Relaxed structures from a DFT study of interstitial O near the interface of amorphous HfO2 on amorphous InGaZn4O7

They can include metastable forms and reference structures, such as a clean host or a free molecule. Learned potentials proposed many of the starting structures, and made any amorphous part.

A periodic cell (Ga11Hf40In11O158Zn44, charge +2), relaxed in r2SCAN:
264
Lattice="11 0 0 0 11 0 0 0 26.5684" pbc="T T T"
O 4.295 8.663 0.071
O 7.236 1.613 0.157
O 10.962 7.091 0.544
O 2.937 6.461 0.611
In 1.64 2.496 0.83
O 9.723 9.437 0.91
O 6.648 8.902 0.992
Zn 7.323 7.054 1.132
Zn 0.102 10.819 1.058
Zn 5.565 1.898 1.267
O 1.316 4.449 1.43
O 6.157 5.486 1.357
Zn 2.764 8.33 1.426
O 1.848 9.979 1.422
O 5.273 0.023 1.504
In 7.982 10.255 1.825
Zn 4.395 6.008 1.934
O 0.063 1.601 2.032
Zn 3.356 0 2.103
Zn 10.179 7.857 2.196
O 2.825 1.855 2.43
O 5.601 3.05 2.734
O 8.938 4.014 2.679
Zn 6.993 4.324 2.683
Zn 5.425 9.065 2.675
O 8.435 7.16 2.755
O 4.109 7.737 2.835
Ga 9.538 2.33 2.871
O 8.51 0.824 2.999
Zn 1.49 5.122 3.194
O 3.505 5.356 3.583
O 0.15 6.497 3.634
Zn 1.165 1.748 3.734
O 6.926 9.765 3.704
In 3.829 3.212 3.781
O 10.193 9.152 3.917
O 4.088 10.432 3.909
In 9.091 5.665 4.124
Zn 5.804 0.231 4.429
O 1.801 3.506 4.415
Zn 9.742 0.039 4.468
O 10.244 1.956 4.632
O 7.133 4.822 4.609
Ga 3.581 6.965 4.643
O 2.197 8.333 4.59
Zn 8.217 8.684 4.638
Ga 0.399 7.984 4.746
O 1.492 0.308 5.073
O 5.036 2.016 5.093
Ga 2.827 9.993 5.143
Zn 6.438 3.287 5.474
O 5.093 7.36 5.639
O 8.274 7.114 5.696
Zn 1.11 4.651 5.897
O 10.11 4.957 5.866
Zn 6.535 6.087 6.074
O 8.85 10.348 6.067
Zn 9.65 3.061 6.17
O 2.457 6.08 6.217
O 6.013 10.829 6.416
Ga 1.201 1.331 6.591
O 0.108 7.916 6.558
O 7.823 2.397 6.729
Zn 5.396 8.94 6.724
Zn 4.678 1.268 6.826
Ga 7.699 0.485 6.949
O 5.392 4.497 6.85
O 3.368 9.481 6.873
O 0.565 3.008 6.959
In 9.508 6.551 7.34
Zn 10.234 9.575 7.305
O 2.859 1.131 7.442
Zn 3.748 5.282 7.493
Zn 2.022 7.67 7.514
O 0.08 0.321 7.662
O 7.662 5.498 7.981
O 6.379 8.322 8.335
In 6.617 3.646 8.421
O 5.254 2.029 8.533
Ga 2.696 10.463 8.452
Zn 0.689 3.885 8.737
O 10.73 5.568 8.741
O 9.429 8.405 8.718
O 7.724 0.27 8.757
O 3.514 6.902 8.817
O 1.482 9.101 8.794
O 2.654 4.159 8.892
Zn 3.316 2.349 9.21
Ga 0.245 0.929 9.405
Zn 4.657 8.364 9.421
Zn 5.772 0.543 9.637
In 6.761 6.463 9.595
O 4.217 10.255 9.597
O 2.042 0.771 9.84
O 10.686 2.599 9.805
In 7.743 9.345 9.785
O 5.37 4.902 10.024
In 10.968 8.946 10.269
Zn 8.302 1.349 10.431
O 7.385 3.11 10.412
In 3.318 5.529 10.442
O 10.124 10.883 10.375
Ga 10.309 5.918 10.47
O 6.062 8.009 10.844
O 8.452 6.126 10.87
O 4.076 2.096 11.058
O 0.565 7.123 11.055
O 6.929 10.98 11.098
Zn 5.589 3.359 11.356
O 8.964 8.87 11.491
In 3.32 10.985 11.508
Zn 8.435 4.268 11.619
O 10.435 4.548 11.721
Zn 10.778 2.617 11.759
O 1.592 9.795 11.926
O 2.306 4.601 12.066
O 3.722 6.906 12.096
Zn 2.061 7.952 12.168
Zn 9.455 10.618 12.248
O 9.1 1.588 12.301
Zn 2.747 2.677 12.387
Zn 8.31 7.391 12.524
Ga 5.184 7.962 12.548
O 4.737 9.767 12.592
Zn 6.429 10.788 12.943
O 1.028 1.817 12.963
Zn 0.584 5.436 13.063
O 5.149 4.018 13.16
O 6.555 7.056 13.415
O 3.682 0.919 13.477
O 8.18 4.104 13.543
Zn 3.496 5.129 13.601
Zn 1.057 10.863 13.681
O 6.537 1.622 13.781
O 1.389 7.111 13.773
Ga 8.274 2.271 13.856
Zn 6.485 5.109 13.942
O 9.548 6.661 13.853
O 10.218 9.974 13.906
Zn 10.736 8.113 14.313
O 7.173 9.609 14.311
O 2.958 3.195 14.362
O 10.937 4.254 14.618
Zn 4.096 10.256 14.567
Hf 4.816 2.255 14.688
O 4.523 8.247 14.725
O 2.198 9.73 14.863
Hf 1.133 2.677 14.971
O 9.316 1.529 15.185
Hf 9.267 5.241 15.285
O 3.114 5.76 15.424
Hf 2.584 7.716 15.401
Hf 8.762 10.322 15.404
Hf 6.535 7.861 15.53
O 0.973 0.846 15.611
O 7.252 5.9 15.589
O 4.77 0.681 16
O 5.091 3.768 16.043
O 0.642 7.972 16.137
O 8.49 8.341 16.119
O 8.169 3.756 16.202
O 7.544 0.46 16.573
O 10.25 9.999 16.707
O 1.849 3.302 16.784
Hf 1.324 10.256 16.868
O 5.372 6.581 17.002
O 5.891 9.107 17.035
Hf 3.374 4.656 17.127
O 9.787 5.992 17.065
Hf 8.726 2.087 17.205
O 2.917 8.78 17.158
Hf 6.593 4.737 17.35
Hf 10.14 7.971 17.502
Hf 5.834 0.073 17.669
O 1.948 0.673 18.099
O 10.238 3.485 18.051
Hf 4.471 7.944 18.178
O 10.144 1.014 18.299
O 7.246 2.883 18.324
O 2.952 6.256 18.325
Hf 0.918 2.293 18.492
O 4.883 4.303 18.489
O 7.679 5.862 18.726
O 0.445 9.284 18.656
O 8.778 8.661 18.925
O 7.451 0.281 19.045
O 4.699 9.904 18.987
Hf 9.571 5.114 19.149
O 5.101 1.514 19.222
O 2.299 3.821 19.178
O 0.163 6.685 19.181
Hf 9.311 10.61 19.586
O 5.587 7.402 19.834
Hf 4.168 3.264 20.07
Hf 1.789 5.686 20.057
Hf 7.635 7.637 20.232
Hf 7.185 2.019 20.3
O 8.628 3.65 20.389
O 0.614 2.007 20.489
Hf 1.105 8.893 20.451
Hf 4.377 0.019 20.586
O 10.925 4.658 20.732
O 2.688 7.567 20.665
O 2.414 10.382 20.676
O 8.954 1.163 20.85
O 8.947 6.38 20.923
O 10.838 10.401 21.047
O 5.888 3.468 21.081
O 3.34 1.728 21.176
O 3.488 4.946 21.222
O 8.325 9.531 21.281
O 6.159 0.57 21.508
Hf 10.021 2.777 21.543
Hf 4.659 7.407 21.684
Hf 1.581 0.83 21.894
O 4.769 9.452 21.871
O 10.934 7.973 22.019
O 6.729 7.924 22.128
O 1.357 5.9 22.318
Hf 10.168 5.918 22.461
Hf 6.709 9.969 22.62
O 7.801 2.577 22.725
O 5.643 5.923 22.72
O 1.591 3.078 22.856
Hf 6.442 4.119 22.944
Hf 9.94 9.921 22.904
O 10.799 1.143 23
O 1.425 9.745 23.031
Hf 2.793 4.547 23.116
O 10.228 3.963 23.2
O 8.227 5.535 23.443
O 3.544 7.454 23.377
Hf 1.503 7.692 23.442
O 4.539 3.463 23.579
O 8.269 10.927 23.56
O 2.518 0.887 23.762
O 8.825 8.321 23.798
Hf 7.098 7.134 24.13
O 10.916 6.753 24.447
O 5.724 0.752 24.541
Hf 0.379 2.525 24.538
O 6.121 9 24.485
Hf 7.699 1.597 24.577
O 2.407 5.709 24.772
O 10.709 9.767 24.842
Hf 4.011 1.898 24.855
O 7.049 3.673 24.943
Zn 9.02 4.241 24.897
Hf 1.795 10.443 25.035
O 9.457 2.174 25.162
O 5.588 6.237 25.318
O 2.047 8.423 25.286
O 2.257 3.011 25.443
Hf 3.84 7.172 25.435
O 10.845 4.201 25.709
Hf 9.854 8.119 25.667
O 3.603 0.105 25.902
O 8.171 7.039 25.938
O 0.793 0.94 26.035
Hf 5.491 10.164 26.117
Zn 5.829 4.498 26.238
Hf 1.068 5.621 26.377
O 7.527 0.219 26.455
O 4.704 2.933 26.462

A periodic cell (Ga11Hf40In11O158Zn44, charge +2), relaxed in r2SCAN:
264
Lattice="11 0 0 0 11 0 0 0 26.5684" pbc="T T T"
O 4.398 8.638 0.167
O 0.005 7.124 0.565
O 2.941 6.479 0.716
O 9.722 9.449 0.841
In 1.462 2.359 0.914
O 6.813 8.944 0.884
Zn 7.393 7.074 1.1
Zn 0.204 10.67 1.111
O 6.213 5.535 1.321
O 1.211 4.379 1.443
Zn 5.902 1.808 1.48
O 1.929 9.942 1.538
O 5.213 10.979 1.51
Zn 2.924 8.357 1.586
In 8.022 10.489 1.601
Zn 4.49 5.972 2.032
O 10.872 1.44 2.113
Zn 3.386 0.033 2.217
Zn 10.18 7.894 2.204
O 7.817 1.425 2.308
O 2.67 1.825 2.519
Zn 5.614 9.078 2.54
O 5.41 3.271 2.594
O 8.946 4.082 2.712
Zn 6.977 4.345 2.707
Ga 9.32 2.313 2.836
O 8.446 7.216 2.76
O 4.306 7.753 2.907
Zn 1.453 5.11 3.209
O 3.434 5.39 3.596
O 0.14 6.486 3.633
O 7.092 9.933 3.573
Zn 1.014 1.797 3.77
In 3.762 3.203 3.78
O 10.294 9.154 3.9
O 4.052 10.525 4.026
In 9.062 5.703 4.137
Zn 5.838 0.217 4.395
O 1.727 3.505 4.438
O 2.225 8.331 4.541
O 9.981 1.848 4.567
O 7.114 4.867 4.628
Zn 8.26 8.741 4.558
Ga 3.615 6.981 4.664
Zn 10.198 10.911 4.749
Ga 0.44 7.93 4.759
O 5.067 2.035 5.029
O 1.31 0.263 5.11
Ga 2.778 9.996 5.177
Zn 6.409 3.34 5.483
O 8.308 7.185 5.673
O 5.075 7.349 5.723
Zn 1.077 4.683 5.925
O 10.083 4.955 5.87
Zn 9.595 3.064 6.138
Zn 6.556 6.122 6.109
O 8.911 10.328 6.091
O 2.434 6.085 6.23
O 6.047 10.821 6.379
O 0.134 7.916 6.565
Ga 1.21 1.342 6.654
O 7.801 2.397 6.733
Zn 5.395 8.96 6.739
Zn 4.714 1.283 6.773
Ga 7.732 0.478 6.933
O 0.508 2.998 6.931
O 5.367 4.473 6.867
O 3.324 9.457 6.889
In 9.493 6.566 7.335
O 2.885 1.106 7.389
Zn 10.263 9.548 7.385
Zn 3.743 5.289 7.487
Zn 2.02 7.666 7.549
O 0.072 0.328 7.691
O 7.644 5.516 7.957
O 6.378 8.331 8.341
In 6.603 3.642 8.414
O 5.254 2.004 8.505
Ga 2.692 10.454 8.464
O 7.733 0.261 8.745
Zn 0.667 3.883 8.727
O 10.713 5.566 8.737
O 9.434 8.377 8.749
O 3.499 6.903 8.831
O 1.446 9.114 8.807
O 2.631 4.148 8.872
Zn 3.34 2.357 9.201
Ga 0.247 0.929 9.437
Zn 4.659 8.354 9.432
Zn 5.772 0.531 9.621
In 6.756 6.453 9.595
O 4.215 10.245 9.591
O 2.055 0.779 9.815
O 10.691 2.603 9.816
In 7.741 9.338 9.788
O 5.354 4.897 10.013
In 10.97 8.945 10.322
Zn 8.289 1.36 10.412
O 7.385 3.124 10.403
In 3.296 5.513 10.435
O 10.119 10.878 10.381
Ga 10.301 5.92 10.468
O 6.068 7.994 10.845
O 8.445 6.125 10.874
O 4.081 2.1 11.037
O 0.57 7.108 11.069
O 6.931 10.979 11.09
Zn 5.585 3.357 11.345
O 8.955 8.864 11.499
In 3.334 10.993 11.514
Zn 8.428 4.275 11.635
O 10.427 4.562 11.734
Zn 10.787 2.639 11.771
O 1.592 9.802 11.921
O 2.293 4.596 12.068
O 3.719 6.885 12.095
Zn 2.081 7.963 12.171
Zn 9.411 10.635 12.232
O 9.097 1.613 12.28
Zn 2.757 2.678 12.398
Zn 8.293 7.386 12.537
Ga 5.177 7.953 12.538
O 4.706 9.738 12.578
Zn 6.378 10.775 12.926
O 1.028 1.843 12.988
O 5.153 4.008 13.149
Zn 0.587 5.457 13.063
O 6.532 7.033 13.417
O 3.714 0.951 13.451
O 8.188 4.121 13.569
Zn 3.514 5.151 13.566
Zn 1.043 10.887 13.68
O 6.55 1.608 13.768
Ga 8.273 2.284 13.835
O 1.378 7.142 13.774
O 9.532 6.688 13.888
O 10.204 9.998 13.874
Zn 6.481 5.089 13.973
Zn 10.738 8.147 14.301
O 7.14 9.591 14.286
O 2.97 3.228 14.421
Zn 4.071 10.269 14.588
Hf 4.817 2.232 14.655
O 10.946 4.3 14.652
O 4.499 8.235 14.747
O 2.168 9.754 14.889
Hf 1.148 2.717 14.988
O 9.297 1.542 15.172
Hf 9.285 5.282 15.336
O 3.124 5.785 15.382
Hf 2.56 7.737 15.412
Hf 8.724 10.344 15.351
Hf 6.482 7.852 15.515
O 0.965 0.891 15.624
O 7.256 5.911 15.613
O 4.76 0.697 16.017
O 5.145 3.783 16.006
O 8.447 8.369 16.115
O 8.206 3.792 16.246
O 0.619 7.974 16.154
O 7.526 0.47 16.546
O 10.222 10.038 16.623
O 1.844 3.33 16.836
Hf 1.287 10.296 16.858
Hf 3.413 4.633 17.023
O 5.348 6.55 17.021
O 5.853 9.089 17.021
O 9.803 6.047 17.148
Hf 8.737 2.075 17.186
O 2.866 8.776 17.203
Hf 6.585 4.722 17.352
Hf 10.054 8.069 17.431
Hf 5.833 0.048 17.645
O 1.922 0.697 18.107
O 10.252 3.52 18.061
Hf 4.426 7.918 18.19
O 10.126 1.049 18.319
O 7.232 2.843 18.305
O 2.937 6.179 18.258
Hf 0.902 2.309 18.53
O 4.862 4.236 18.475
O 0.278 9.414 18.661
O 7.662 5.829 18.764
O 8.728 8.67 18.927
O 7.475 0.246 19.013
O 4.718 9.87 18.981
O 5.09 1.484 19.227
Hf 9.551 5.099 19.161
O 2.282 3.751 19.301
O 0.32 6.867 19.38
Hf 9.357 10.606 19.559
O 5.613 7.388 19.815
Hf 1.884 5.676 20.026
Hf 4.161 3.219 20.066
Hf 7.18 1.96 20.242
Hf 7.638 7.619 20.229
Hf 1.051 8.738 20.348
O 8.607 3.627 20.371
O 2.809 7.602 20.492
O 2.388 10.285 20.55
O 0.579 1.978 20.555
Hf 4.352 10.962 20.562
O 10.928 4.65 20.738
O 8.941 1.108 20.866
O 9.023 6.408 20.882
O 5.889 3.377 21.118
O 3.618 5.071 21.127
O 10.869 10.336 21.078
O 3.301 1.645 21.189
O 8.331 9.502 21.322
O 6.169 0.509 21.446
Hf 9.941 2.735 21.58
Hf 4.657 7.4 21.627
Hf 1.562 0.67 21.797
O 4.734 9.438 21.905
O 6.702 7.904 22.123
O 10.911 8.014 22.103
O 1.428 6.032 22.263
Hf 10.301 5.888 22.355
Hf 6.669 9.978 22.634
O 5.587 5.853 22.696
O 7.941 2.586 22.767
Hf 6.52 4.073 22.916
Hf 9.857 9.864 22.858
O 10.834 1.194 23.005
O 1.868 3.462 23.01
O 1.708 9.751 23.016
Hf 3.142 4.895 23.122
O 10.333 3.952 23.245
O 8.186 5.549 23.273
O 3.509 7.249 23.352
Hf 1.475 7.749 23.51
O 8.284 10.954 23.578
O 4.639 3.518 23.672
O 2.293 1.104 23.794
O 8.743 8.343 23.851
Hf 7.048 7.101 24.103
O 5.763 0.809 24.278
Hf 0.715 2.535 24.329
O 10.925 6.667 24.492
O 6.051 8.951 24.47
Hf 7.618 1.516 24.653
Zn 8.941 4.486 24.724
O 10.833 9.564 24.685
Hf 4.035 1.969 24.901
O 2.439 5.682 24.907
O 7.194 3.603 24.992
Hf 1.867 10.444 25.006
O 5.566 6.161 25.283
O 2.162 8.43 25.31
O 9.701 2.223 25.359
Hf 3.872 7.196 25.518
O 3.706 0.049 25.693
O 2.29 2.977 25.665
Hf 9.829 8.062 25.654
O 10.57 4.269 25.821
O 8.217 6.839 25.862
O 0.84 0.798 26.087
Hf 5.58 10.183 26.105
O 7.344 0.381 26.312
Zn 5.917 4.43 26.289
O 5.075 2.651 26.423
O 10.132 3.005 26.478
Hf 1.165 5.666 26.509

A periodic cell (Ga11Hf40In11O158Zn44, charge -1, net moment 1 μB), relaxed in r2SCAN:
264
Lattice="11 0 0 0 11 0 0 0 26.5684" pbc="T T T"
O 4.332 8.632 0.137
O 10.958 7.076 0.543
O 2.954 6.448 0.629
O 7.769 2.168 0.688
In 1.565 2.497 0.827
O 9.742 9.422 0.891
O 6.654 8.862 1.045
Zn 0.146 10.773 1.039
Zn 7.321 7.022 1.121
Zn 5.799 1.903 1.315
O 6.126 5.479 1.319
O 1.887 9.969 1.417
O 5.264 0.067 1.485
O 1.325 4.458 1.456
Zn 2.813 8.323 1.476
In 7.971 10.269 1.77
O 10.902 1.636 1.926
Zn 4.372 5.93 1.966
Zn 3.384 0.023 2.119
Ga 9.129 2.274 2.068
Zn 10.151 7.839 2.198
O 2.666 1.806 2.457
O 5.471 3.116 2.72
O 8.857 3.962 2.662
Zn 6.915 4.35 2.703
O 8.43 7.101 2.746
Zn 5.456 8.992 2.699
O 4.126 7.671 2.871
O 8.566 0.796 3.022
Zn 1.444 5.107 3.233
O 3.458 5.308 3.617
O 0.113 6.48 3.65
Zn 0.93 1.763 3.69
O 6.94 9.767 3.704
In 3.717 3.133 3.776
O 10.177 9.136 3.917
O 4.126 10.345 3.881
In 9.065 5.614 4.115
Zn 5.791 0.197 4.431
O 1.698 3.482 4.416
Zn 9.703 0.039 4.456
O 7.112 4.815 4.627
Ga 3.561 6.925 4.649
O 2.181 8.289 4.58
Ga 0.377 7.973 4.75
Zn 8.212 8.687 4.658
O 1.593 0.282 4.983
O 10.472 1.678 5.103
O 4.996 1.982 5.074
Ga 2.836 9.957 5.109
Zn 6.363 3.289 5.455
O 8.274 7.104 5.696
O 5.057 7.335 5.665
Zn 1.09 4.609 5.945
O 10.072 4.923 5.867
Zn 6.521 6.087 6.071
O 8.771 10.305 6.067
Zn 9.621 3.044 6.207
O 2.422 6.061 6.241
Ga 0.983 1.322 6.423
O 5.953 10.821 6.429
O 0.09 7.916 6.566
O 7.768 2.39 6.726
Zn 5.358 8.928 6.725
Zn 4.565 1.246 6.798
Ga 7.644 0.477 6.937
O 5.356 4.485 6.859
O 3.334 9.449 6.865
O 0.572 3.039 7.062
In 9.491 6.534 7.331
Zn 10.166 9.564 7.289
O 2.741 1.132 7.39
Zn 3.725 5.278 7.505
Zn 2.022 7.683 7.505
O 0.075 0.262 7.668
O 7.652 5.481 7.995
O 6.358 8.323 8.333
In 6.582 3.63 8.401
Ga 2.633 10.495 8.407
O 5.21 2.016 8.495
O 7.701 0.269 8.748
O 9.401 8.399 8.728
Zn 0.674 3.905 8.79
O 10.711 5.593 8.766
O 3.513 6.904 8.827
O 1.497 9.083 8.825
O 2.641 4.175 8.929
Zn 3.263 2.335 9.163
Ga 0.222 0.948 9.372
Zn 4.628 8.389 9.42
Zn 5.735 0.55 9.616
In 6.74 6.464 9.586
O 4.176 10.274 9.565
O 2.008 0.786 9.842
O 10.632 2.599 9.818
In 7.712 9.349 9.785
O 5.359 4.905 10.03
In 10.954 8.962 10.254
Zn 8.282 1.353 10.417
O 7.364 3.111 10.403
O 10.111 10.895 10.365
In 3.316 5.535 10.456
Ga 10.277 5.944 10.488
O 6.045 8.008 10.835
O 8.423 6.135 10.888
O 4.05 2.112 11.023
O 0.52 7.152 11.096
O 6.895 10.996 11.087
Zn 5.561 3.352 11.341
In 3.315 0.001 11.501
O 8.932 8.881 11.489
Zn 8.412 4.27 11.616
O 10.418 4.563 11.728
Zn 10.761 2.625 11.762
O 1.583 9.817 11.935
O 2.284 4.623 12.081
O 3.706 6.916 12.097
Zn 2.054 7.978 12.178
Zn 9.441 10.629 12.23
O 9.079 1.598 12.293
Zn 2.731 2.688 12.378
Zn 8.297 7.407 12.543
Ga 5.172 7.969 12.544
O 4.704 9.754 12.574
Zn 6.378 10.791 12.933
O 1.012 1.846 12.974
O 5.142 4.025 13.149
Zn 0.581 5.459 13.065
O 6.538 7.051 13.413
O 3.708 0.95 13.454
O 8.177 4.119 13.547
Zn 3.489 5.135 13.61
Zn 1.053 10.882 13.685
O 6.536 1.625 13.782
O 1.393 7.135 13.788
Ga 8.265 2.287 13.851
O 9.541 6.694 13.883
O 10.21 9.986 13.879
Zn 6.48 5.104 13.958
Zn 10.754 8.14 14.331
O 7.157 9.607 14.289
O 2.946 3.224 14.38
O 10.932 4.295 14.636
Zn 4.079 10.28 14.591
Hf 4.798 2.245 14.668
O 4.517 8.239 14.739
O 2.184 9.745 14.89
Hf 1.133 2.714 14.981
O 9.307 1.542 15.173
Hf 9.278 5.285 15.334
O 3.113 5.777 15.428
Hf 2.587 7.737 15.432
Hf 8.743 10.338 15.372
Hf 6.499 7.864 15.533
O 0.978 0.878 15.599
O 7.255 5.912 15.597
O 4.771 0.708 16.023
O 5.092 3.785 16.018
O 8.463 8.368 16.129
O 8.194 3.78 16.213
O 0.651 7.966 16.168
O 7.548 0.466 16.564
O 10.253 10.02 16.625
O 1.843 3.329 16.803
Hf 1.314 10.298 16.867
O 5.375 6.584 17.021
O 5.872 9.116 17.026
Hf 3.389 4.65 17.108
O 9.822 6.054 17.113
Hf 8.739 2.091 17.202
O 2.908 8.794 17.203
Hf 6.597 4.718 17.358
Hf 10.103 8.058 17.474
Hf 5.849 0.083 17.678
O 10.258 3.536 18.02
O 1.938 0.722 18.084
Hf 4.472 7.937 18.21
O 10.139 1.054 18.303
O 7.226 2.836 18.297
O 2.977 6.24 18.311
Hf 0.9 2.327 18.52
O 4.882 4.266 18.485
O 7.682 5.784 18.707
O 0.335 9.421 18.654
O 8.764 8.68 18.946
O 7.475 0.259 19.044
O 4.733 9.892 18.993
O 5.1 1.493 19.225
O 2.307 3.813 19.221
Hf 9.56 5.119 19.16
O 0.294 6.872 19.312
Hf 9.37 10.625 19.578
O 5.657 7.445 19.851
Hf 4.185 3.241 20.081
Hf 1.844 5.69 20.079
Hf 7.203 1.987 20.308
O 8.661 3.621 20.312
Hf 7.666 7.743 20.342
Hf 1.07 8.788 20.383
O 0.606 2.007 20.515
O 2.771 7.591 20.608
O 2.402 10.326 20.576
Hf 4.366 10.979 20.587
O 10.935 4.695 20.718
O 8.973 1.118 20.861
O 8.958 6.407 20.922
O 5.907 3.432 21.079
O 10.877 10.357 21.064
O 3.332 1.683 21.177
O 3.579 5.005 21.181
O 8.35 9.554 21.332
O 6.153 0.564 21.497
Hf 9.971 2.756 21.583
Hf 4.701 7.412 21.691
Hf 1.577 0.739 21.831
O 4.723 9.475 21.937
O 10.947 7.993 22.055
O 6.711 8.028 22.195
O 1.415 5.949 22.29
Hf 10.226 5.917 22.447
O 7.929 2.618 22.635
O 5.765 5.904 22.642
Hf 6.634 10.089 22.78
O 1.742 3.237 22.909
Hf 6.562 4.069 22.942
Hf 9.886 9.944 22.892
O 10.845 1.144 22.952
O 1.618 9.727 23.013
Hf 2.953 4.67 23.121
O 10.332 3.972 23.189
O 8.301 5.527 23.441
O 3.569 7.305 23.364
Hf 1.529 7.714 23.455
O 4.628 3.472 23.578
O 8.29 10.979 23.624
O 2.392 0.985 23.771
O 8.816 8.339 23.818
Hf 7.115 7.104 24.109
O 5.797 0.657 24.378
Hf 0.559 2.487 24.472
O 10.945 6.736 24.451
O 6.071 8.927 24.542
Hf 4.068 1.883 24.812
O 2.448 5.683 24.826
O 10.782 9.698 24.769
Hf 7.781 1.544 24.895
O 7.168 3.605 24.933
Zn 9.146 4.179 24.854
Hf 1.85 10.43 25.012
O 9.596 2.12 25.062
O 5.6 6.16 25.26
O 2.125 8.404 25.281
O 2.385 2.941 25.533
Hf 3.887 7.165 25.471
O 10.967 4.118 25.725
Hf 9.857 8.108 25.661
O 3.675 0.041 25.772
O 8.182 7.02 25.927
O 0.834 0.887 26.03
Zn 5.914 4.437 26.221
Hf 5.54 10.147 26.155
O 4.971 2.734 26.349
O 7.498 0.128 26.393
Hf 1.097 5.62 26.396
